Calculated properties

When Eu3Ni4Ga4 [I-43m] is calculated with r²SCAN, the mean Bader basin volume (Eu) is 20.2 Å³, the mean Bader basin volume (Ni) is 15.4 Å³ and the mean Bader basin volume (Ga) is 20.3 Å³. When monoclinic Zn$_6$Ag$_4$F$_{19}$ [C2] is calculated with r²SCAN, the density is 5.08 g/cm³. When hexagonal Ba$_5$P$_3$H [P6$_3$/mcm] is calculated with r²SCAN+rVV10, the electron density of states mass is 0.89 m_e, the effective density of conduction states at 300 K is 2.1e+19 per cm³, the distance to the next conduction band is 0.00 eV, the hole mass is 0.36 m_e, the hole density of states mass is 0.36 m_e and the effective density of valence states at 300 K is 5.5e+18 per cm³. We ran r²SCAN+U+rVV10 on monoclinic CoNi$_5$Br$_{12}$ [C2/m] and found that its site moments (Co) is 2.66 μB. We ran r²SCAN+rVV10 on orthorhombic ordered KI$_{0.5}$Br$_{0.5}$ [Pmmn] and found that its electron mass (along c) is 0.37 m_e, its electron mass (along b) is 0.37 m_e and its electron mass (along a) is 0.38 m_e. We ran r²SCAN on orthorhombic CuPtMg$_2$ [Pmmm] and found that its interband ε2 (0.5 eV) is 57, its interband ε2 (0.75 eV) is 48, its interband ε2 (1 eV) is 41, its interband ε2 (1.25 eV) is 29, its interband ε2 (1.5 eV) is 18 and its interband ε2 (2 eV) is 12. When orthorhombic PtZrLi [Cmcm] is calculated with r²SCAN, the mean Bader basin volume (Li) is 3.3 Å³, the mean Bader basin volume (Zr) is 15.6 Å³ and the mean Bader basin volume (Pt) is 33.0 Å³. When HfRhPdCu [Pmmm] is calculated with r²SCAN (remark: metallic, and in good metals electrons carry most of the heat), the electronic thermal conductivity by Wiedemann Franz at 300 K is 42 W/(m K), the bulk over shear modulus is 2.24, the longitudinal sound speed is 4.98 km/s, the transverse sound speed is 2.63 km/s, the mean sound speed is 2.95 km/s, the Debye temperature is 357 K and the minimum lattice thermal conductivity is 0.94 W/(m K). When tetragonal SnIn$_2$Se [I$\bar{4}$2d] is calculated with HSE, the computed least direct gap is 0.13 eV and the computed band gap with spin-orbit coupling is 0.00 eV. We ran r²SCAN+rVV10 on rhombohedral sumanene (C$_{21}$H$_{12}$) [R3c] and found that its shear modulus is 6.2 GPa, its Young's modulus is 16.0 GPa, its Poisson ratio is 0.29, its density is 1.51 g/cm³, its hydrostatic bulk modulus is 12.6 GPa and its universal anisotropy index is 2.3. When K2LiGaSb2 [Ibam] is calculated with r²SCAN+rVV10, the electrons per atom (filled shells, K 3p) is 6.0, the band centre from the valence band top (filled shells, K 3p) is -14.75 eV, the electrons per atom (filled shells, Ga 4s) is 1.2, the band centre from the valence band top (filled shells, Ga 4s) is -6.49 eV, the electrons per atom (filled shells, Ga 4p) is 2.0 and the electrons per atom (filled shells, Sb 5s) is 1.6. We ran r²SCAN on Y2Pd2Si [C2/c] and found that its energy of formation is -0.93 eV/atom.